formula & case & theory & ¹⁴N HFC principal value A$_{ii}$ (lowest in magnitude) [MHz] & ¹⁴N HFC principal value A$_{ii}$ (second largest in magnitude) [MHz] & ¹⁴N hyperfine A-tensor eigenvalue with the largest absolute value [MHz] & core-polarization correction to the ¹⁴N Fermi-contact hyperfine coupling [MHz] \\
\hline
aluminum nitride (AlN) & zinc–zinc defect pair ($\mathrm{Zn_{Al}}$–$\mathrm{Zn_{Al}}$), charge -1, spin 1/2, about Cs symmetry, nucleus: N with 3 Al at 1.85 to 1.88 Å and 1 Zn at 2.00 Å, 3.21 Å from the atom with the most spin, mean of 2 alike & HSE06 hybrid DFT & 0.52 & 0.57 & 10.0 & -3.05 \\